Relaxed structures from a DFT study of Ge on B's site in BAs (F-43m)

They can include metastable forms and reference structures, such as a clean host or a free molecule. Learned potentials proposed many of the starting structures, and made any amorphous part.

A periodic cell (As108B107Ge, net moment 1 μB), relaxed in HSE06:
216
Lattice="0 14.3535 0 -14.3535 0 0 0 0 14.3535" pbc="T T T"
As -13.004 10.612 1.043
As -1.35 13.311 1.043
As -13.155 1.204 1.194
As -8.369 1.199 1.195
As -3.618 1.225 1.193
As -10.762 3.592 1.195
As -5.988 3.596 1.195
As -1.198 3.592 1.195
As -13.156 5.977 1.195
As -8.365 5.973 1.195
As -3.592 5.977 1.195
As -10.736 8.344 1.193
As -5.985 8.37 1.195
As -1.198 8.365 1.194
As -8.369 10.764 1.195
As -3.596 10.763 1.194
As -10.757 13.159 1.194
As -5.985 13.159 1.195
B -11.917 0.044 2.387
B -7.177 0.002 2.392
B -2.436 0.044 2.397
B -9.552 2.41 2.39
B -4.802 2.41 2.394
B 0 2.398 2.392
B -11.96 4.784 2.392
B -7.177 4.785 2.392
B -2.394 4.785 2.392
B -9.552 7.159 2.394
B -4.802 7.159 2.39
B 0 7.171 2.392
B -11.917 9.525 2.397
B -2.437 9.525 2.387
B -7.177 9.568 2.392
B -9.563 11.961 2.392
B -4.79 11.961 2.392
Ge 0 11.961 2.392
As -10.736 1.225 3.591
As -5.985 1.199 3.589
As -1.198 1.204 3.59
As -13.156 3.592 3.59
As -8.366 3.596 3.589
As -3.592 3.592 3.589
As -10.762 5.977 3.589
As -5.988 5.973 3.589
As -1.198 5.977 3.59
As -3.617 8.344 3.591
As -13.155 8.365 3.59
As -8.369 8.37 3.589
As -10.757 10.763 3.59
As -5.985 10.764 3.59
As -8.369 13.159 3.59
As -3.596 13.159 3.59
As -1.35 10.612 3.742
As -13.004 13.311 3.742
B -9.561 0.003 4.787
B -4.789 0.002 4.786
B -0.005 0.044 4.829
B -11.958 2.4 4.787
B -7.176 2.394 4.786
B -2.394 2.396 4.786
B -9.567 4.785 4.786
B -4.787 4.784 4.786
B 0 4.785 4.786
B -11.959 7.173 4.786
B -7.177 7.175 4.786
B -2.395 7.169 4.787
B -14.348 9.525 4.829
B -9.565 9.567 4.786
B -4.792 9.566 4.787
B -11.917 11.956 4.829
B -7.177 11.961 4.786
B -2.437 11.966 4.829
As -13.155 1.225 6.01
As -8.369 1.199 5.984
As -3.588 1.196 5.981
As -10.762 3.593 5.984
As -5.981 3.588 5.982
As -1.197 3.592 5.984
As -13.156 5.977 5.984
As -8.373 5.981 5.982
As -3.591 5.976 5.984
As -1.199 8.344 6.01
As -10.765 8.373 5.981
As -5.985 8.37 5.984
As -13.155 10.763 5.989
As -8.369 10.764 5.984
As -3.617 10.762 6.01
As -10.736 13.16 6.01
As -5.985 13.158 5.984
As -1.198 13.159 5.989
B -11.958 0.003 7.184
B -7.176 0.002 7.179
B -2.394 0.002 7.181
B -9.568 2.393 7.178
B -4.785 2.393 7.177
B -0.002 2.41 7.194
B -11.96 4.785 7.179
B -7.177 4.785 7.177
B -2.394 4.784 7.179
B -14.351 7.159 7.194
B -9.568 7.176 7.177
B -4.785 7.176 7.177
B -11.959 9.567 7.181
B -7.177 9.567 7.179
B -2.395 9.566 7.184
B -9.552 11.959 7.194
B -4.802 11.963 7.194
B 0 11.961 7.182
As -10.762 1.199 8.377
As -5.981 1.198 8.373
As -1.197 1.199 8.377
As -13.157 3.596 8.38
As -8.372 3.589 8.373
As -3.59 3.588 8.373
As -10.764 5.981 8.373
As -5.981 5.98 8.373
As -1.197 5.973 8.38
As -13.156 8.37 8.377
As -8.373 8.371 8.373
As -3.591 8.37 8.377
As -10.762 10.764 8.377
As -5.988 10.764 8.38
As -1.197 10.764 8.377
As -13.156 13.159 8.377
As -8.365 13.158 8.38
As -3.592 13.158 8.377
B -9.567 0.002 9.57
B -4.787 0.002 9.568
B 0 0.002 9.569
B -11.96 2.394 9.57
B -7.177 2.393 9.569
B -2.394 2.394 9.568
B -9.569 4.785 9.569
B -4.785 4.785 9.569
B 0 4.785 9.569
B -11.96 7.175 9.568
B -7.177 7.176 9.569
B -2.394 7.175 9.57
B -9.567 9.567 9.568
B -4.787 9.567 9.57
B 0 9.568 9.569
B -11.96 11.961 9.569
B -7.177 11.961 9.569
B -2.394 11.961 9.569
As -13.156 1.199 10.761
As -8.373 1.198 10.765
As -3.591 1.199 10.761
As -10.764 3.588 10.765
As -5.981 3.589 10.765
As -1.197 3.596 10.758
As -13.157 5.973 10.758
As -8.372 5.98 10.765
As -3.59 5.981 10.765
As -10.762 8.37 10.761
As -5.981 8.371 10.765
As -1.197 8.37 10.761
As -13.156 10.764 10.761
As -8.366 10.764 10.758
As -3.592 10.764 10.761
As -10.762 13.158 10.761
As -5.988 13.158 10.758
As -1.198 13.159 10.761
B -14.351 2.41 11.944
B -0.002 7.159 11.944
B -9.552 11.963 11.944
B -4.802 11.959 11.944
B -11.959 0.002 11.957
B -7.177 0.002 11.959
B -2.395 0.003 11.954
B -9.568 2.393 11.961
B -4.785 2.393 11.96
B -11.96 4.784 11.959
B -7.177 4.785 11.961
B -2.394 4.785 11.959
B -9.568 7.176 11.96
B -4.785 7.176 11.961
B -11.958 9.566 11.954
B -7.176 9.567 11.959
B -2.394 9.567 11.957
B 0 11.961 11.956
As -1.199 1.225 13.128
As -13.155 8.344 13.128
As -10.736 10.762 13.128
As -1.198 10.763 13.149
As -13.155 13.159 13.149
As -3.618 13.16 13.128
As -10.765 1.196 13.157
As -5.985 1.199 13.154
As -13.156 3.592 13.154
As -8.373 3.588 13.156
As -3.591 3.593 13.154
As -10.762 5.976 13.154
As -5.981 5.981 13.156
As -1.197 5.977 13.154
As -8.369 8.37 13.154
As -3.588 8.373 13.157
As -5.985 10.764 13.154
As -8.369 13.158 13.154
B -14.348 0.044 14.309
B -0.005 9.525 14.309
B -11.917 11.966 14.309
B -2.436 11.956 14.309
B -9.565 0.002 14.351
B -4.792 0.003 14.35
B -11.959 2.396 14.351
B -7.177 2.394 14.352
B -2.395 2.4 14.351
B -9.567 4.784 14.352
B -4.787 4.785 14.352
B 0 4.784 14.352
B -11.958 7.169 14.35
B -7.176 7.175 14.352
B -2.394 7.173 14.351
B -9.561 9.566 14.351
B -4.789 9.567 14.351
B -7.177 11.961 14.352

A periodic cell (As108B107Ge, charge +1), relaxed in HSE06:
216
Lattice="0 14.3535 0 -14.3535 0 0 0 0 14.3535" pbc="T T T"
B -9.561 0 0
B -4.793 0 0
Ge 0 0 0
B -7.177 2.395 0
B -2.437 2.437 0.006
B -4.802 4.801 0.003
B 0 4.793 0
B -11.959 7.177 0
B -7.177 7.177 0
B -2.395 7.177 0
B -9.552 9.552 0.003
B 0 9.56 0
B -11.916 11.916 0.006
B -7.177 11.959 0
As -8.369 1.198 1.198
As -3.601 1.196 1.197
As -10.734 3.619 1.2
As -5.984 3.592 1.197
As -1.197 3.601 1.197
As -13.156 5.985 1.198
As -8.366 5.988 1.198
As -3.592 5.984 1.197
As -10.761 8.369 1.197
As -5.988 8.366 1.198
As -1.198 8.368 1.198
As -3.62 10.734 1.2
As -13.157 10.752 1.197
As -8.369 10.761 1.197
As -10.753 13.157 1.197
As -5.985 13.155 1.198
As -13.014 1.339 1.34
As -1.34 13.014 1.34
B -7.177 0 2.395
B -2.437 0.005 2.437
B -9.56 2.396 2.396
B -4.789 2.396 2.396
B -0.006 2.437 2.437
B -11.957 4.794 2.396
B -7.176 4.787 2.395
B -2.396 4.789 2.396
B -9.566 7.177 2.395
B -4.787 7.176 2.395
B 0 7.177 2.395
B -11.958 9.565 2.396
B -7.178 9.566 2.395
B -2.396 9.559 2.396
B -14.348 11.916 2.437
B -9.565 11.958 2.396
B -4.794 11.957 2.396
B -11.916 14.348 2.437
As -10.734 1.2 3.62
As -5.984 1.197 3.592
As -1.197 1.196 3.601
As -13.154 3.619 3.62
As -8.368 3.593 3.593
As -3.59 3.59 3.59
As -10.761 5.985 3.593
As -5.981 5.981 3.591
As -1.197 5.984 3.592
As -13.156 8.369 3.592
As -8.373 8.372 3.591
As -3.593 8.368 3.593
As -1.2 10.734 3.62
As -10.764 10.763 3.59
As -5.985 10.761 3.593
As -13.157 13.157 3.601
As -8.369 13.156 3.592
As -3.62 13.153 3.62
B -4.802 0.002 4.802
B 0 0 4.793
B -11.958 2.396 4.794
B -7.176 2.394 4.787
B -2.396 2.396 4.789
B -9.567 4.786 4.786
B -4.786 4.785 4.786
B -0.003 4.801 4.802
B -11.959 7.177 4.787
B -7.177 7.177 4.786
B -2.395 7.176 4.787
B -14.351 9.552 4.802
B -9.568 9.568 4.786
B -4.786 9.567 4.786
B -11.958 11.958 4.789
B -7.178 11.959 4.787
B -2.396 11.957 4.794
B -9.552 14.351 4.802
As -13.156 1.198 5.985
As -8.366 1.198 5.988
As -3.592 1.197 5.984
As -10.761 3.593 5.985
As -5.981 3.59 5.981
As -1.197 3.592 5.984
As -13.156 5.988 5.988
As -8.372 5.982 5.982
As -3.591 5.981 5.981
As -10.763 8.372 5.981
As -5.982 8.372 5.982
As -1.198 8.366 5.988
As -13.156 10.761 5.984
As -8.373 10.763 5.981
As -3.593 10.761 5.985
As -10.761 13.156 5.984
As -5.988 13.156 5.988
As -1.198 13.155 5.985
B -11.959 0 7.177
B -7.177 0 7.177
B -2.395 0 7.177
B -9.566 2.394 7.178
B -4.787 2.394 7.176
B 0 2.395 7.177
B -11.959 4.787 7.178
B -7.177 4.786 7.177
B -2.395 4.787 7.176
B -9.568 7.177 7.177
B -4.786 7.177 7.177
B 0 7.177 7.177
B -11.959 9.566 7.176
B -7.177 9.568 7.177
B -2.395 9.566 7.178
B -9.566 11.959 7.176
B -4.787 11.959 7.178
B 0 11.959 7.177
As -10.761 1.197 8.369
As -5.988 1.198 8.366
As -1.198 1.198 8.369
As -13.156 3.592 8.369
As -8.373 3.59 8.373
As -3.593 3.593 8.368
As -10.763 5.981 8.373
As -5.982 5.982 8.372
As -1.198 5.988 8.366
As -13.156 8.366 8.366
As -8.372 8.372 8.372
As -3.591 8.372 8.373
As -10.761 10.761 8.368
As -5.981 10.763 8.373
As -1.197 10.761 8.369
As -13.156 13.155 8.369
As -8.366 13.156 8.366
As -3.592 13.156 8.369
B -9.552 0.002 9.552
B 0 0 9.561
B -11.958 2.396 9.565
B -7.178 2.394 9.566
B -2.396 2.396 9.56
B -14.351 4.801 9.552
B -9.568 4.785 9.568
B -4.786 4.786 9.567
B -11.959 7.176 9.566
B -7.177 7.177 9.568
B -2.395 7.177 9.566
B -9.567 9.567 9.567
B -4.786 9.568 9.568
B -0.003 9.552 9.552
B -11.957 11.957 9.56
B -7.176 11.959 9.566
B -2.396 11.958 9.565
B -4.802 14.351 9.552
As -3.62 1.2 10.734
As -1.2 3.619 10.734
As -13.154 10.734 10.734
As -10.734 13.153 10.734
As -13.157 1.196 10.753
As -8.369 1.197 10.761
As -10.764 3.59 10.764
As -5.985 3.593 10.761
As -13.156 5.984 10.761
As -8.373 5.981 10.763
As -3.593 5.985 10.761
As -10.761 8.368 10.761
As -5.981 8.372 10.763
As -1.197 8.369 10.761
As -8.368 10.761 10.761
As -3.59 10.763 10.764
As -5.984 13.156 10.761
As -1.197 13.157 10.753
B -11.916 0.005 11.916
B -14.348 2.437 11.916
B -0.006 11.916 11.916
B -2.437 14.348 11.916
B -7.177 0 11.959
B -9.565 2.396 11.958
B -4.794 2.396 11.958
B -11.958 4.789 11.958
B -7.178 4.787 11.959
B -2.396 4.794 11.957
B -9.566 7.176 11.959
B -4.787 7.177 11.959
B 0 7.177 11.959
B -11.958 9.559 11.958
B -7.176 9.566 11.959
B -2.396 9.565 11.958
B -9.56 11.957 11.957
B -4.789 11.958 11.958
As -1.34 1.339 13.014
As -13.014 13.014 13.014
As -10.753 1.196 13.157
As -5.985 1.198 13.156
As -13.157 3.601 13.157
As -8.369 3.592 13.156
As -3.62 3.619 13.154
As -10.761 5.984 13.156
As -5.988 5.988 13.156
As -1.198 5.985 13.156
As -13.156 8.368 13.156
As -8.366 8.366 13.156
As -3.592 8.369 13.156
As -10.734 10.734 13.154
As -5.984 10.761 13.156
As -1.197 10.752 13.157
As -8.369 13.155 13.156
As -3.601 13.157 13.157
B -11.916 2.437 14.348
B -2.437 11.916 14.348
B -9.552 4.801 14.351
B -4.802 9.552 14.351

A periodic cell (As108B107Ge, charge +1), relaxed in HSE06:
216
Lattice="0 14.3535 0 -14.3535 0 0 0 0 14.3535" pbc="T T T"
As -13.014 10.622 1.053
As -1.339 13.301 1.053
As -13.157 1.209 1.195
As -8.369 1.2 1.195
As -3.619 1.227 1.192
As -10.761 3.592 1.195
As -5.988 3.596 1.194
As -1.198 3.593 1.194
As -13.155 5.976 1.194
As -8.366 5.973 1.194
As -3.592 5.977 1.195
As -10.734 8.342 1.192
As -5.984 8.369 1.195
As -1.196 8.36 1.195
As -8.368 10.763 1.194
As -3.601 10.765 1.195
As -10.752 13.158 1.195
As -5.985 13.159 1.194
B -11.916 0.045 2.386
B -7.177 0.003 2.392
B -2.437 0.045 2.397
B -9.552 2.409 2.389
B -4.801 2.409 2.394
B 0 2.401 2.392
B -11.959 4.784 2.392
B -7.177 4.784 2.392
B -2.395 4.784 2.392
B -9.552 7.16 2.394
B -4.801 7.16 2.389
B 0 7.168 2.392
B -11.916 9.524 2.397
B -2.437 9.524 2.386
B -7.177 9.566 2.392
B -9.56 11.961 2.392
B -4.793 11.961 2.392
Ge 0 11.961 2.392
As -10.734 1.227 3.592
As -5.984 1.2 3.589
As -1.196 1.209 3.588
As -13.155 3.593 3.59
As -8.366 3.596 3.59
As -3.592 3.592 3.589
As -10.761 5.977 3.589
As -5.988 5.973 3.59
As -1.198 5.976 3.59
As -3.619 8.342 3.592
As -13.157 8.36 3.588
As -8.369 8.369 3.589
As -10.752 10.765 3.588
As -5.985 10.763 3.59
As -8.368 13.159 3.59
As -3.601 13.158 3.588
As -1.339 10.622 3.731
As -13.014 13.301 3.731
B -9.559 0.004 4.788
B -4.789 0.003 4.788
B -0.005 0.045 4.829
B -11.957 2.402 4.788
B -7.176 2.395 4.787
B -2.396 2.397 4.788
B -9.566 4.785 4.787
B -4.787 4.784 4.787
B 0 4.784 4.787
B -11.958 7.172 4.788
B -7.177 7.174 4.787
B -2.396 7.167 4.788
B -14.348 9.524 4.829
B -9.565 9.565 4.788
B -4.794 9.565 4.788
B -11.916 11.956 4.829
B -7.177 11.961 4.787
B -2.437 11.967 4.829
As -13.153 1.227 6.012
As -8.368 1.2 5.985
As -3.59 1.198 5.982
As -10.761 3.593 5.985
As -5.981 3.589 5.982
As -1.197 3.592 5.984
As -13.156 5.977 5.984
As -8.372 5.98 5.982
As -3.593 5.976 5.985
As -1.2 8.342 6.012
As -10.763 8.371 5.982
As -5.985 8.369 5.985
As -13.157 10.765 5.993
As -8.369 10.764 5.984
As -3.619 10.761 6.012
As -10.734 13.161 6.012
As -5.984 13.159 5.984
As -1.196 13.158 5.993
B -11.957 0.004 7.186
B -7.176 0.002 7.179
B -2.396 0.003 7.181
B -9.567 2.394 7.178
B -4.785 2.393 7.177
B -0.002 2.409 7.193
B -11.959 4.785 7.179
B -7.177 4.784 7.178
B -2.394 4.784 7.179
B -14.351 7.16 7.193
B -9.568 7.176 7.177
B -4.786 7.175 7.178
B -11.958 9.565 7.181
B -7.177 9.567 7.179
B -2.396 9.565 7.186
B -9.552 11.959 7.193
B -4.801 11.964 7.193
B 0 11.961 7.185
As -10.761 1.2 8.377
As -5.981 1.198 8.373
As -1.197 1.2 8.376
As -13.156 3.596 8.38
As -8.372 3.589 8.374
As -3.59 3.589 8.373
As -10.763 5.98 8.373
As -5.982 5.98 8.374
As -1.198 5.973 8.38
As -13.156 8.369 8.376
As -8.372 8.371 8.373
As -3.593 8.368 8.377
As -10.761 10.764 8.376
As -5.988 10.764 8.38
As -1.198 10.763 8.377
As -13.155 13.159 8.377
As -8.366 13.159 8.38
As -3.592 13.159 8.376
B -9.566 0.002 9.569
B -4.787 0.002 9.568
B 0 0.003 9.569
B -11.959 2.395 9.569
B -7.177 2.393 9.569
B -2.394 2.395 9.568
B -9.568 4.784 9.569
B -4.785 4.784 9.569
B 0 4.784 9.569
B -11.959 7.174 9.568
B -7.177 7.176 9.569
B -2.394 7.174 9.569
B -9.566 9.567 9.568
B -4.787 9.567 9.569
B 0 9.566 9.569
B -11.959 11.961 9.569
B -7.177 11.961 9.569
B -2.395 11.961 9.569
As -13.156 1.2 10.761
As -8.372 1.198 10.765
As -3.593 1.2 10.76
As -10.763 3.589 10.765
As -5.982 3.589 10.764
As -1.198 3.596 10.758
As -13.156 5.973 10.758
As -8.372 5.98 10.764
As -3.59 5.98 10.765
As -10.761 8.369 10.76
As -5.981 8.371 10.765
As -1.197 8.369 10.761
As -13.155 10.763 10.761
As -8.366 10.764 10.758
As -3.592 10.764 10.761
As -10.761 13.159 10.761
As -5.988 13.159 10.758
As -1.198 13.159 10.761
B -14.351 2.409 11.944
B -0.002 7.16 11.944
B -9.552 11.964 11.944
B -4.801 11.959 11.944
B -11.958 0.003 11.957
B -7.177 0.002 11.958
B -2.396 0.004 11.952
B -9.568 2.393 11.96
B -4.786 2.394 11.959
B -11.959 4.784 11.958
B -7.177 4.784 11.96
B -2.394 4.785 11.958
B -9.567 7.175 11.959
B -4.785 7.176 11.96
B -11.957 9.565 11.952
B -7.176 9.567 11.958
B -2.396 9.565 11.957
B 0 11.961 11.953
As -1.2 1.227 13.126
As -13.153 8.342 13.126
As -10.734 10.761 13.126
As -1.196 10.765 13.144
As -13.157 13.158 13.144
As -3.619 13.161 13.126
As -10.763 1.198 13.156
As -5.985 1.2 13.153
As -13.156 3.592 13.153
As -8.372 3.589 13.155
As -3.593 3.593 13.153
As -10.761 5.976 13.153
As -5.981 5.98 13.155
As -1.197 5.977 13.153
As -8.368 8.368 13.153
As -3.59 8.371 13.156
As -5.984 10.764 13.153
As -8.369 13.159 13.153
B -14.348 0.045 14.308
B -9.565 0.003 14.35
B -4.794 0.004 14.349
B -11.958 2.397 14.35
B -2.396 2.402 14.349
B -11.957 7.167 14.349
B -2.396 7.172 14.35
B -0.005 9.524 14.308
B -9.559 9.565 14.349
B -4.789 9.566 14.35
B -11.916 11.967 14.308
B -2.437 11.956 14.308
B -7.177 2.395 14.351
B -9.566 4.784 14.351
B -4.787 4.785 14.351
B 0 4.784 14.351
B -7.176 7.174 14.351
B -7.177 11.961 14.351
